{"compound": "(10-11)-oriented OsBeSi surface", "space_group": "No. 151", "method": "r2SCAN", "remark": "may be polar", "E_surf [J m⁻²]": 2.64}
{"compound": "(10-10)-oriented AlNbN2 surface", "space_group": "No. 186", "method": "r2SCAN", "work function φ [eV]": 3.16}
{"compound": "(100)-oriented Na3SrNb4O12 surface", "space_group": "No. 105", "method": "r2SCAN", "E_surf [J m⁻²]": 1.14}
{"compound": "Mn5RhIr4Pd", "space_group": "No. 107", "method": "r2SCAN", "calculated band gap E_g [eV]": 0.00}
{"compound": "Ba2TiO4", "space_group": "I4/mmm", "method": "HSE06", "calculated band gap E_g [eV]": 3.32}
{"compound": "Ag3V4S8", "space_group": "No. 8", "method": "HSE06", "calculated band gap E_g [eV]": 1.03}
{"compound": "In12Sn5Te12", "space_group": "No. 217", "method": "PBEsol", "calculated direct gap E_g^dir [eV]": 0.50}
{"compound": "Ca2NiCu2", "space_group": "No. 71", "method": "r2SCAN", "net spin moment [μB/atom]": 0.00}
{"compound": "MgPtZn2", "space_group": "I4/mmm", "system": "(112) surface", "method": "RPBE", "ΔE_H (RPBE) [eV]": -0.07, "ΔE_S (RPBE) [eV]": -1.41, "RPBE adsorption energy difference E_ads(H) − E_ads(S) [eV]": 1.33}
{"compound": "(010)-oriented LaNiPb3 surface", "space_group": "No. 65", "method": "RPBE", "ΔE_H (RPBE) [eV]": -0.15, "ΔE_ads(CH3) at the RPBE level [eV]": 1.15, "ΔE(*H) − ΔE(*CH3) (GGA-RPBE) [eV]": -1.30}
{"compound": "(001)-oriented LiCa2ICl4 surface", "space_group": "No. 2", "method": "r²SCAN+rVV10", "E_surf [J m⁻²]": 0.09}
{"compound": "chalcopyrite GaAlN2", "system": "interstitial H", "method": "r2SCAN", "H binding energy (one added atom) [eV]": -2.95, "excess volume of the cell with one added H atom over the pristine cell [Å3]": 2.6, "change in total magnetization of the cell upon insertion of one H atom [μB]": 1}
{"compound": "NaSr15Ir8Ta8O48", "space_group": "I-4", "method": "r2SCAN", "mean atomic volume [A^3/atom]": 12.6}
{"compound": "(001)-oriented CrTa2Re2O15 surface", "space_group": "No. 2", "method": "HSE06, as a correction to r²SCAN+rVV10", "remark": "the crystal distorts in a learned potential", "HSE06 ionization potential [eV]": 9.76, "depth of the HSE06 conduction band minimum below the vacuum level [eV]": 7.36}
{"compound": "Ba5Sr2O5(O2)2", "space_group": "No. 2", "method": "r2SCAN", "remark": "without LO-TO splitting", "highest phonon wavenumber at q = 0 (without LO–TO splitting) [1/cm]": 946}
{"compound": "CoNi8Cu6", "space_group": "P-3m1", "system": "(0001) surface, slab: large", "method": "RPBE", "ΔE_H (RPBE) [eV]": -0.06, "ΔE_S (RPBE) [eV]": -0.79, "RPBE adsorption energy difference E_ads(H) − E_ads(S) [eV]": 0.73}
{"compound": "(201)-oriented Cu2Sc2O5 surface", "space_group": "No. 33", "method": "r²SCAN+U+rVV10", "remark": "may be polar", "E_surf [J m⁻²]": 1.57}
{"compound": "BiSc3Ti5O16", "space_group": "C2/m", "system": "no spin", "method": "r2SCAN", "E_f [eV atom⁻¹]": -3.25}
{"compound": "CuTi6N3S6", "space_group": "No. 162", "method": "r2SCAN", "modulus of rigidity [GPa]": 44, "modulus of elasticity [GPa]": 116}
{"compound": "Sr3P2O", "space_group": "P4/mbm", "method": "the study of doping limits (r²SCAN+rVV10, against HSE06's band edges)", "Fermi-level limit for hole doping, measured upward from the top of the valence band [eV]": 0.18, "CBM energy minus n-type Fermi-level pinning energy [eV]": -0.20}
{"compound": "ZrRh2SnSb2", "space_group": "P-42m", "method": "r²SCAN+rVV10", "E_f [eV atom⁻¹]": -0.68}
{"compound": "Ir", "space_group": "No. 164", "method": "r2SCAN", "ρ_calc [g/cm³]": 22.46, "energy relative to competing phases [meV per atom]": 14, "cohesive energy of the solid [eV atom⁻¹]": 7.11, "Fermi-level density of states [per eV per atom]": 0.89, "measured": "Ir (Fm-3m): cohesive energy = 690 kJ/mol (enthalpy of atomisation at 298 K); Ir (fcc, Fm-3m): density = 22.55 g/cm³ (298 K)"}
{"compound": "6H-BaGeO3", "space_group": "P63/mmc", "system": "(10-10) surface", "method": "r2SCAN", "E_surf [J m⁻²]": 0.86}
{"compound": "Al6F19", "space_group": "P1", "system": "(10-1) surface", "method": "r2SCAN", "remark": "may be polar", "E_surf [J m⁻²]": 0.93}